Computed values

Compound, Symmetry, Case, Theory, Strain normal to the (0001) plane [%]
CuZn2GaSe4, R3m, (0001) in-plane biaxial strain of +1%, r2SCAN meta-GGA, -0.663
RbNiCl3, P63/mmc, -1% biaxial strain in the (0001) plane, DFT (PBEsol), 0.340
rosiaite-type strontium metaantimonate, -, (0001) in-plane biaxial strain of +3%, DFT (PBE), -2.698
Pt4Bi7Sb, R3, (0001) in-plane biaxial strain of -1.6%, DFT (PBEsol), 1.872
InGa3N3Sb, P3m1, (0001) in-plane biaxial strain of -1%, rev-vdW-DF2, 0.327
SbVS4, P3m1, -2% biaxial strain in the (0001) plane, PBE+D3(BJ), 1.283
MnHfO3, R3c, (0001) in-plane biaxial strain of -0.75%, DFT (PBE), 0.764
Pb5Ge11, P3m1, +2% biaxial strain in the (0001) plane, r2SCAN meta-GGA, -0.852
Ni7Al2Ge2, P-6m2, -0.75% biaxial strain in the (0001) plane, DFT (PBEsol), 0.366
In3AsSb2, P3m1, (0001) in-plane biaxial strain of +1%, DFT (PBEsol), -0.625
Au2CuIn3Sn6, P3m1, (0001) in-plane biaxial strain of -0.8%, DFT (PBEsol), 0.797
Bi2FeAlO6, R3, (0001) in-plane biaxial strain of +0.75%, DFT (PBE), -0.370